Calculated properties

r2SCAN with HSE06 band edges gives the Be_Ti defect in tetragonal BaTiO₃ in #99 (remark: the perfect host is probably unstable at 0 K; the host's gap is unsure; the carriers probably lie mostly on the host's atoms) a (+2/+1) CTL above the VBM of 0.70 eV and a (+2/+1) CTL below the CBM of 2.60 eV.
binary-encounter-Bethe (BEB) theory on Hartree-Fock orbitals with an ωB97M-V threshold predicts that gaseous Cr(C2H4)(CO)4 (name: tetracarbonyl(ethylene)chromium) (remark: not checked against measurements) has a peak total electron-impact ionisation cross-section of 18.6 Å² and a peak position of the electron-impact ionization cross section of 93 eV.
transition-state theory with Eckart tunneling on ωB97M-V//ωB97X-D3(BJ) predicts that the homogeneous gas reaction in which MoI₄ and Zn(C₂H₅)₂ swap ligands to yield Mo(C₂H₅)I₃ and Zn(C₂H₅)I (remark: not checked against measurements; overstated, as the saddle lies below the reactants) has a log10(k_∞/cm³ molecule⁻¹ s⁻¹) at 100 °C of -14.4, a log10(k_∞/cm³ molecule⁻¹ s⁻¹) at 200 °C of -14.7, a log10(k_∞/cm³ molecule⁻¹ s⁻¹) at 300 °C of -14.9 and a log10(k_∞/cm³ molecule⁻¹ s⁻¹) at 400 °C of -14.9.
r2SCAN predicts that an O atom (bonded to 1 Ga and 2 Zn; 3.97 Å from the defect) at interstitial H (charge +1; as a hydroxyl; nearest metals Zn at 2.4 Å, Zn at 2.5 Å, Zn at 2.5 Å, Ga at 3.0 Å and Zn at 3.0 Å) in amorphous gallium-zinc oxide (1:1 Ga:Zn) (remark: such values missed their lab check; a learned potential made the glass) has a ¹⁷O QCC (C_Q) of 4.68 MHz and an electric-field-gradient (EFG) asymmetry η of 0.74.
LAK on r2SCAN geometries predicts that a Zn atom (bonded to 4 O; 3.59 Å from the defect) at an O vacancy holding one H (charge -1; as H on metal; the missing O was bonded to 2 In and 1 Zn; nearest metals In at 1.5 Å, In at 1.8 Å, Zn at 2.1 Å, Ga at 3.3 Å and Zn at 3.5 Å) in amorphous InGaZnO4 of low density (5.24 g/cm³) (remark: such values missed their lab check; a learned potential made the glass; it may ionize in a larger cell; metals trap two of the electrons, and in HSE06 such forms are almost never as stable as charge +1) has a ⁶⁷Zn NQCC (C_Q) of 24.7 MHz.
LAK ΔSCF on r2SCAN geometries gives a Zn atom (with a share of the trapped electrons; neighbours O at 1.90 and 2.05 Å; nearest metal Zn at 2.45 Å; 1.75 Å from the defect) at an O vacancy (charge 0; the missing O was bonded to 1 In and 3 Zn; nearest metals Zn at 1.8 Å, Zn at 1.9 Å, In at 2.2 Å, Zn at 2.8 Å and Zn at 3.4 Å) in amorphous indium-zinc oxide (1:3 In:Zn) (remark: not checked against measurements; a learned potential made the glass) a Zn 2p chemical shift in binding energy, referenced to the average of all Zn sites in the defect-free film of 0.31 eV.
G0W0@ωB97X-D3(BJ)//ωB97X-D3(BJ) gives gaseous PhCOOH (name: benzoic acid) (remark: not checked against measurements) a binding energy of occupied level 16 counted down from the HOMO, degenerate levels counted once of 20.1 eV, a binding energy of occupied level 17 counted down from the HOMO, degenerate levels counted once of 21.6 eV, a binding energy of occupied level 18 counted down from the HOMO, degenerate levels counted once of 24.2 eV, a binding energy of occupied level 19 counted down from the HOMO, degenerate levels counted once of 26.9 eV, a binding energy of occupied level 20 counted down from the HOMO, degenerate levels counted once of 31.5 eV and a binding energy of occupied level 21 counted down from the HOMO, degenerate levels counted once of 34.2 eV.
HISS gives the O-decorated •Si≡Si_3 center in the near-interface region of a HfSiO₄/Si(001) stack (0.6 Å into the Si from interface 2, the lower (001) face of Si against HfSiO4) (remark: one site in one model; the site was built around H, so may be tight; a lower structure may be missing; the passivant also bonds to other atoms; includes a wider rearrangement of the stack; not checked against measurements) an energy required to remove the O atom to a free neutral atom at fixed defect charge -1 of 5.86 eV, a BE relative to gas-phase atomic O (E_F = (E_C + E_V)/2 of Si, positive = favorable binding) of 5.36 eV and a BE relative to gas-phase atomic O (E_C − E_F = 0 in Si, positive = favorable binding) of 5.86 eV.
r2SCAN predicts that an O atom (bonded to 2 Ga and 1 Zn; 2.79 Å from the defect) at an O vacancy with one H 3.2 Å away (charge -1; as H on metal; the missing O was bonded to 1 In, 1 Ga and 2 Zn; the metals nearest to the vacant site are Ga at 1.5 Å, In at 1.9 Å, Zn at 2.2 Å, In at 3.0 Å and In at 3.6 Å) in amorphous In-Ga-Zn oxide (In:Ga:Zn = 2:1:2) (remark: such values missed their lab check; a learned potential made the glass; metals trap two of the electrons, and in HSE06 such forms are almost never as stable as charge +1) has a ¹⁷O QCC (C_Q) of 4.99 MHz and an electric-field-gradient (EFG) asymmetry η of 0.45.
one-shot HSE06 on r2SCAN+rVV10 orbitals and geometries gives a free-standing (010) film of 6 cation layers cut from polar orthorhombic (Pca21) ZrO2 (polar axis c, with 4 H2O taken up on each face per 27 Å² cell) (remark: not checked against measurements; some molecules are loosely bound and turn easily; sensitive to the arrangement of H; the k-mesh can miss a band edge) a mean electron affinity χ of the two faces, referenced to the bulk conduction band minimum of 2.96 eV.
r2SCAN+rVV10 with HSE06 band edges gives the Znᵢ defect in ordered Mg₀.₇₅Cd₀.₂₅Te in #215 (an ordered alloy) (remark: a lower state may be missing) an E_ZPL (hole capture, initial charge 0) of 1.57 eV, a relaxation energy E_rel (hole capture, initial charge 0) of 0.50 eV and a spectral width of the emission at T = 300 K (h⁺ capture, initial q = 0) of 0.38 eV.
binary-encounter-Bethe (BEB) theory on Hartree-Fock orbitals with an ωB97M-V threshold gives gaseous SiFBrI (name: bromofluoroiodosilyl radical) (remark: this method missed its lab check) a peak total electron-impact ionisation cross-section of 12.2 Å².
PBEsol on HSE06 geometries gives the Au_Sn defect in tetragonal rutile SnO₂ (charge -1, spin 1, about D2h symmetry, nucleus: Sn with 6 O at 2.02 to 2.08 Å, 3.73 Å from the atom with the most spin, mean of 4 alike) (remark: the ground state is unsure; the isotropic part lacks core polarization) an a_iso(¹¹⁹Sn) of -164 MHz and an anisotropic ¹¹⁹Sn hyperfine coupling constant b (A∥ = a + 2b) of -3.77 MHz.
transition-state theory on RPBE with PBEsol's prefactor gives a single platinum adatom on two pseudomorphic layers of Ag on Pt(111) (remark: not checked against measurements; the added element's arrangement is assumed; only a scale, as the barrier is under 3 kT) a hopping rate per path in the easiest direction at 250 °C of 2e+11 s⁻¹ and a hopping rate per path in the easiest direction at 400 °C of 3.3e+11 s⁻¹.
DD-PBE0 + transition-state theory with r2SCAN prefactors gives interstitial H in amorphous In-W oxide (In:W = 14:1) (156-atom sample no. 5) (remark: a learned potential made the glass; the activation energy is too high, to judge by measurements on In-Ga-Zn oxides) a lg(D / cm² s⁻¹) at 100 °C for q = +1 of -19.8, a lg(D / cm² s⁻¹) at 200 °C for q = +1 of -15.8, a lg(D / cm² s⁻¹) at 300 °C for q = +1 of -13.2 and a lg(D / cm² s⁻¹) at 400 °C for q = +1 of -11.3.
r2SCAN+rVV10 gives an N dangling bond bonded to three Ga in the Al₂O₃/GaN(0001) interfacial region (1.1 Å into the GaN from interface 2, the N face, (000-1), of GaN against Al2O3, total charge 0, reaction: N• + H2 → N-H + H) (remark: one path at one site in one model; not checked against measurements) an energy of the separated products relative to the separated reactants of -0.17 eV.